DFT results

LiLa2FeO6 (R-3), Fe-site vanadium, 1 in 4 by r²SCAN (remark: not the ground state) → total spin magnetic moment of the cell 9 μB, maximum spin magnetic moment on a single atom 2.464 μB
Ruddlesden-Popper Ba2SnO4 (I4/mmm), As substituting for O (next to 1 Sn), 1 in 20 by TM → total spin magnetic moment of the cell 1 μB, maximum spin magnetic moment on a single atom 0.336 μB
SnS2 (R-3m), Lu substituting for Sn (site 1 of 2), 1 in 12 by LDA (remark: doubtful) → total spin magnetic moment of the cell 0.160 μB, maximum spin magnetic moment on a single atom 0.012 μB
CsHSe (P-1), neutral H self-interstitial, 36-atom cell by LDA → total spin magnetic moment of the cell 1 μB, maximum spin magnetic moment on a single atom 0.334 μB
Ag2HgSnS4 (Pmn21), Bi substituting for Sn, 1 in 4 by vdW-DF2 → total spin magnetic moment of the cell 0.965 μB, maximum spin magnetic moment on a single atom 0.121 μB
RbCrSe2 (P-3m1), Cl substituting for Se, 1 in 18 by r²SCAN → total spin magnetic moment of the cell 28 μB, maximum spin magnetic moment on a single atom 3.459 μB
Nb2MoVS8 (Pmm2), neutral Nb vacancy defect (site 2 of 2), 24-atom cell by HSE06+D3(BJ) → total spin magnetic moment of the cell 0.966 μB, maximum spin magnetic moment on a single atom 1.148 μB
CsAlC2O6 (R-3), neutral Al self-interstitial, 40-atom cell by PBEsol → total spin magnetic moment of the cell 1 μB, maximum spin magnetic moment on a single atom 0.341 μB